DFT results

| crystal | case | method | remark | result |
|---|---|---|---|---|
| an O vacancy near the interface of amorphous Hf0.5Zr0.5O2 on amorphous SiO2 | 5.6 Å into the amorphous Hf0.5Zr0.5O2 from interface 1, at a site bonded to 3 Zr | hybrid DFT (HSE06) | one site in one model; the glass itself may hold the carrier; not converged with the cell's size; this method missed its lab check | transition level above valence band of amorphous SiO2 (-1/-2) 5.45 eV; transition level below conduction band of amorphous SiO2 (-1/-2) 2.02 eV |
| O vacancy in the near-interface region of crystalline monoclinic HfO<sub>2</sub>(001) on amorphous SiO<sub>2</sub> | site bonded to 3 Hf atoms, 5.9 Å on the monoclinic HfO<sub>2</sub> side of interface 1 | hybrid DFT (HSE06) | one site in one model; this method missed its lab check | transition level above valence band of amorphous SiO2 (+1/0) 4.61 eV; transition level below conduction band of amorphous SiO2 (+1/0) 2.86 eV; transition level above valence band of monoclinic HfO2 (0/-1) 5.43 eV; transition level below conduction band of monoclinic HfO2 (0/-1) 0.26 eV; transition level above valence band of amorphous SiO2 (0/-1) 5.99 eV; transition level below conduction band of amorphous SiO2 (0/-1) 1.48 eV |